Simulation summary

MgO, Cr atom occupying a Mg lattice site, charge +1, spin 3/2, about Oh symmetry, nucleus: Mg with 6 O at 2.08 to 2.12 Å, 2.99 Å from the atom with the most spin, mean of 12 alike / DFT-HSE06 (remark: the isotropic part lacks core polarization) / ²⁵Mg A-tensor eigenvalue closest to zero: -0.16 MHz / ²⁵Mg HFC principal component Aii (middle in magnitude): -0.16 MHz / largest-magnitude principal value of the ²⁵Mg hyperfine tensor: -0.69 MHz